First-principles data

Task: estimate the r2SCAN result for AuNi₂Sc₃ (P4/mmm).
Answer: N(E_F) including spin-orbit coupling 0.66 per eV per atom

Task: estimate the r2SCAN result for Rh₂Ta₄N (Fd3̄m).
Answer: N(E_F) including spin-orbit coupling 0.84 per eV per atom and cohesive energy with SOC 7.21 eV atom⁻¹

Task: estimate the r2SCAN result for AlTa₆Ge (Pm3̄).
Answer: N(E_F) including spin-orbit coupling 1.34 per eV per atom

Task: estimate the r2SCAN result for PtNi₈LaCa₂ (R3̄m).
Answer: N(E_F) including spin-orbit coupling 0.62 per eV per atom and cohesive energy with SOC 4.46 eV atom⁻¹

Q: What does r2SCAN give for MnIr2Ga8 (C2/m)?
A: The N(E_F) including spin-orbit coupling is 0.22 per eV per atom.

Q: What does r2SCAN give for AgPt₃Ca₄ (Pmm2)?
A: The N(E_F) including spin-orbit coupling is 0.27 per eV per atom.

Q: What does r2SCAN give for Rh2IrGa4 (Cmmm)?
A: The N(E_F) including spin-orbit coupling is 0.39 per eV per atom.

Task: estimate the r2SCAN result for Sn₂In₂Au₃ (C2/m).
Answer: N(E_F) including spin-orbit coupling 0.38 per eV per atom

Q: What does r2SCAN give for Sn₅Sb (P6/mmm)?
A: The N(E_F) including spin-orbit coupling is 0.44 per eV per atom.

Q: What does r2SCAN give for Ga₄AuIr₃Ca₂ (P4̄m2)?
A: The N(E_F) including spin-orbit coupling is 0.38 per eV per atom.

Q: What does r2SCAN give for Sr8Mn2PtN8 (C2/m)?
A: The N(E_F) including spin-orbit coupling is 0.38 per eV per atom.

Task: estimate the r2SCAN result for Ir₃Ni₂Co (C2/m).
Answer: N(E_F) including spin-orbit coupling 1.04 per eV per atom and cohesive energy with SOC 5.48 eV atom⁻¹